Calculated properties

Within PBE0, HfTiO4 (space group Pnc2) is found to have a calculated direct band gap of 5.499 eV.

Within optB86b-vdW, TiNiCd (space group P-62m, no. 189) is found to have an electronic DOS in a window of about ±0.2 eV centered on the Fermi energy of 1.063 states/eV per atom.